Crystal	Case	Theory	Remark	Result
amorphous HfO2 on amorphous InGaZnO4	O atom (bonded to 3 Ga at 1.87 to 1.92 Å; 3.0 Å from the defect's centre; 4.6 Å into the amorphous InGaZnO4 from the other interface) at an O vacancy (charge +2; 6.5 Å into the amorphous InGaZnO4 from the interface) in a stack	r2SCAN ΔSCF on HSE06 geometries	atoms' shifts narrowly missed their lab check; one small model of the interface	O 1s core-level shift with respect to the mean binding energy in the interior of a-InGaZnO4 without the defect 1.32 eV
fluorinated rutile TiO2(110), with 5.2 terminal F and 5.2 bridging F per nm²	O atom (bonded to H and C, and to Ti of the surface; donating an H bond to F) of intact adsorbed MeOH, coverage 0.87 per nm²	PBEsol ΔSCF on r2SCAN+rVV10 geometries	not checked against measurements; one of several forms of this termination; the surface is metastable, as it has a lower form	O 1s XPS chemical shift referenced to gaseous methanol (O bonded to H and C) 0.42 eV
SiO2 layer on the (110) surface of silicon	added O atom (bonded to 2 Si at 1.61 to 1.65 Å with an angle of 138°; 0.7 Å into the Si from the interface) at interstitial O (charge 0; 0.7 Å into the Si from the interface) in a stack	HSE06 ΔSCF	atoms' shifts narrowly missed their lab check; one small model of the interface; includes this model's interface dipole	O 1s core-level shift with respect to the mean binding energy in the interior of a-SiO2 without the defect -1.52 eV
bilayer of a-Al2O3 on top of a-InGaZnO4	O atom (bonded to 1 H at 0.96 Å, 1 Zn at 1.96 Å and 2 In at 2.20 to 2.36 Å; bonded to the added H; 3.1 Å into the amorphous InGaZnO4 from the interface) at an O vacancy with added H (charge +3; 2.1 Å into the amorphous InGaZnO4 from the interface) in a stack	r2SCAN ΔSCF on HSE06 geometries	atoms' shifts narrowly missed their lab check; one small model of the interface; includes a wider rearrangement of the stack; an unsure alignment; atoms move off their sites; the passivant doesn't stay bonded at the defect	EB(O 1s, with defect) − EB(O 1s, same atom without defect) 2.47 eV
amorphous oxide of Ga and Zn in the atomic ratio 2:1	O atom (neighbours Ga at 1.86 Å (which has 4 O), Ga at 1.90 Å (3 O), Ga at 1.92 Å (4 O); 2.38 Å from the defect) at an O vacancy holding one H (charge +1; as H on metal; the missing O was bonded to 2 Ga and 2 Zn; nearest metals Ga at 1.7 Å, Ga at 2.2 Å, Zn at 2.5 Å, Zn at 2.5 Å and Zn at 2.9 Å)	HSE06 ΔSCF on r2SCAN geometries	not checked against measurements; a learned potential made the glass; without the cell's charged background, about 0.2 eV higher per unit of positive charge	O 1s BE shift vs. mean O BE of the defect-free film 0.38 eV
non-crystalline In–Ga–Zn oxide with [In]:[Ga]:[Zn] = 4:1:1	O atom (neighbours Ga at 1.82 Å (which has 4 O), In at 2.10 Å (4 O), In at 2.14 Å (5 O); 2.39 Å from the defect) at an O vacancy (charge 0; the missing O was bonded to 2 In and 1 Ga; nearest metals Ga at 1.6 Å, In at 1.8 Å, In at 2.5 Å, In at 3.3 Å and In at 3.5 Å)	HSE06 ΔSCF on r2SCAN geometries	not checked against measurements; a learned potential made the glass	O 1s BE shift vs. mean O BE of the defect-free film 0.31 eV
amorphous oxide of Ga and Zn in the atomic ratio 1:5	O atom (of a hydroxyl; neighbours Zn at 2.01 Å (which has 4 O), Zn at 2.03 Å (3 O), Zn at 2.06 Å (4 O); H at 0.980 Å; 0.98 Å from the defect) at interstitial H (charge -1; as a hydroxyl; nearest metals Zn at 2.4 Å, Zn at 2.5 Å, Zn at 2.5 Å, Zn at 2.6 Å and Ga at 2.8 Å)	r2SCAN ΔSCF	a learned potential made the glass; metals trap two of the electrons, and in HSE06 such forms are almost never as stable as charge +1; includes a lasting rearrangement of the glass; without the cell's charged background, about 0.2 eV higher per unit of positive charge	O 1s BE shift vs. mean O BE of the defect-free film 1.41 eV
non-crystalline In–Ga–Zn oxide with [In]:[Ga]:[Zn] = 5:1:3	O atom (of a hydroxyl; neighbours Zn at 1.98 Å (which has 4 O), In at 2.23 Å (6 O); H at 0.980 Å; 0.98 Å from the defect) at interstitial H (charge -1; as a hydroxyl; nearest metals Zn at 2.4 Å, Zn at 2.5 Å, In at 2.7 Å, In at 3.0 Å and Zn at 3.1 Å)	HSE06 ΔSCF on r2SCAN geometries	a learned potential made the glass; it may ionize in a larger cell; metals trap two of the electrons, and in HSE06 such forms are almost never as stable as charge +1; without the cell's charged background, about 0.2 eV higher per unit of positive charge	O 1s BE shift vs. mean O BE of the defect-free film 0.41 eV